Relaxed structures from a DFT study of the aqueous equilibrium [Sn(OH)6]²⁻ + C2H5NO2 ⇌ [Sn(C2H4NO2)(OH)5]²⁻ + H2O; ligand, in any protonation state: glycinate

They can include metastable forms and fragments. Learned potentials proposed many of the starting structures.

A dissolved species (2 C, 9 H, 1 N, 7 O and 1 Sn atoms, charge -2, singlet), relaxed in B3LYP-D4 in a continuum of water:
20
pbc="F F F"
Sn 1.173 -0.148 0.441
N -0.804 1.012 0.148
C -1.974 0.331 -0.43
C -1.836 0.05 -1.932
O -0.916 0.636 -2.568
O -2.692 -0.727 -2.43
H -1.042 1.36 1.081
H -0.581 1.838 -0.414
H -2.879 0.95 -0.303
H -2.146 -0.614 0.101
O 2.981 -1.074 0.856
O 1.72 0.417 -1.463
O 0.328 -0.558 2.306
O 0.333 -1.875 -0.358
O 1.935 1.656 1.141
H 2.938 -1.997 0.563
H 0.89 0.531 -1.969
H 0.915 -1.151 2.798
H -0.193 -2.316 0.326
H 1.849 1.68 2.106

A dissolved species (2 C, 9 H, 1 N, 7 O and 1 Sn atoms, charge -2, singlet), relaxed in B3LYP-D4 in a continuum of water:
20
pbc="F F F"
Sn 0.768 -0.198 0.949
N -1.185 0.409 -0.129
C -1.37 0.081 -1.553
C -0.512 0.936 -2.493
O 0.044 1.968 -2.024
O -0.461 0.557 -3.692
H -1.294 1.419 0.002
H -1.93 -0.03 0.418
H -1.139 -0.98 -1.715
H -2.422 0.238 -1.848
O -0.039 0.785 2.602
O 2.452 -0.802 1.996
O 1.59 1.595 0.354
O -0.341 -1.912 1.387
O 1.507 -1.071 -0.781
H -0.528 0.141 3.136
H 2.387 -0.491 2.912
H 1.139 1.848 -0.477
H 0.227 -2.548 1.849
H 1.104 -1.945 -0.894

A dissolved species (2 C, 9 H, 1 N, 7 O and 1 Sn atoms, charge -2, singlet), relaxed in B3LYP-D4 in a continuum of water:
20
pbc="F F F"
Sn -1.11 0.61 0.137
N 1.039 0.152 -0.631
C 1.549 -1.229 -0.607
C 1.888 -1.727 0.804
O 1.977 -0.877 1.733
O 2.096 -2.963 0.92
H 1.043 0.497 -1.595
H 1.679 0.758 -0.11
H 2.475 -1.308 -1.203
H 0.808 -1.9 -1.061
O -1.425 -1.388 0.566
O -0.698 2.567 -0.451
O -2.995 1.105 0.848
O -0.263 0.877 2.001
O -1.733 0.219 -1.808
H -1.689 -1.861 -0.238
H -0.323 3.05 0.301
H -3.156 2.048 0.693
H 0.55 0.331 2.028
H -1.713 1.037 -2.328

A dissolved species (2 C, 9 H, 1 N, 7 O and 1 Sn atoms, charge -2, singlet), relaxed in B3LYP-D4 in a continuum of water:
20
pbc="F F F"
Sn 0.793 -0.106 0.936
N -1.244 -0.094 -0.155
C -1.346 0.467 -1.513
C -0.701 -0.418 -2.587
O -0.407 -1.608 -2.284
O -0.55 0.108 -3.72
H -1.872 0.418 0.47
H -1.581 -1.062 -0.164
H -2.405 0.593 -1.796
H -0.88 1.46 -1.532
O 0.358 1.813 1.628
O 2.514 -0.322 2.072
O 1.71 0.82 -0.678
O -0.418 -0.941 2.42
O 1.202 -1.928 0.065
H -0.175 1.739 2.433
H 2.616 0.449 2.649
H 1.552 1.775 -0.639
H 0.141 -1.205 3.165
H 0.693 -1.96 -0.77

A dissolved species with 12 outer waters (2 C, 33 H, 1 N, 19 O and 1 Sn atoms, charge -2, singlet), relaxed in B3LYP-D4 in a continuum of water:
56
pbc="F F F"
Sn -0.765 0.402 -0.473
N 1.379 0.291 -1.249
C 2.162 -0.939 -1.039
C 2.441 -1.255 0.428
O 2.446 -0.298 1.259
O 2.698 -2.453 0.713
H 1.301 0.446 -2.262
H 1.89 1.099 -0.877
H 3.145 -0.848 -1.534
H 1.637 -1.784 -1.498
O -0.579 -1.514 0.244
O -0.768 2.343 -1.267
O -2.708 0.578 0.206
O -0.001 1.117 1.332
O -1.351 -0.309 -2.354
H -1.063 -2.13 -0.335
H -0.356 2.965 -0.639
H -3.158 1.298 -0.272
H 0.857 0.669 1.478
H -2.132 0.18 -2.658
O 2.358 -3.28 3.341
H 2.507 -3.03 2.399
H 2.247 -2.406 3.769
O 0.519 0.238 -4.265
H -0.196 -0.046 -3.64
H 0.483 1.218 -4.198
O 1.181 -4.433 -0.488
H 0.292 -4.048 -0.521
H 1.737 -3.719 -0.097
O -3.38 2.954 -1.515
H -3.656 2.641 -2.389
H -2.396 2.801 -1.488
O 0.809 3.589 0.893
H 0.599 4.202 1.612
H 0.464 2.693 1.182
O 2.112 -0.514 3.962
H 2.284 -0.434 2.99
H 2.899 -0.142 4.386
O 3.296 2.281 0.512
H 2.504 2.836 0.678
H 3.039 1.391 0.837
O -2.325 -2.818 -1.795
H -3.035 -2.534 -1.175
H -1.976 -1.956 -2.133
O 0.297 2.954 -3.639
H -0.119 2.738 -2.756
H -0.381 3.446 -4.124
O -1.262 -2.016 2.815
H -1.34 -1.115 3.193
H -1.009 -1.847 1.87
O -4.094 -1.703 0.071
H -4.977 -1.485 -0.261
H -3.61 -0.827 0.12
O -1.363 0.722 3.593
H -0.727 0.885 4.305
H -0.856 0.909 2.751
